Calculated properties

At the rev-vdW-DF2 level, Br in place of one Si atom in the top plane of the Ru/Si-terminated CsCl-type RuSi(110) surface (Br relaxes off the site) shows a height of Br above the clean surface's top atoms of 1.70 Å, a displacement of Br from the lattice site of 2.01 Å, a distance from Br to the nearest Ru of 2.58 Å, a Bader charge of Br of -0.36 e and a largest displacement of a host atom of 0.16 Å.